compound  space group  method  (S²σ)_max for hole doping along the highest-PF axis (AMSET, T = 600 K) [μW/(cm K²)]  σ (p = 10¹⁹ cm⁻³, 600 K, AMSET) [S/cm]  hole mobility at p = 10¹⁹ cm⁻³ and 600 K (AMSET) [cm2/V·s]
As4Te3Se3  R3m  AMSET without the carriers' screening of phonons (r²SCAN's bands fitted to HSE06's, with spin-orbit coupling)  21.3  25  15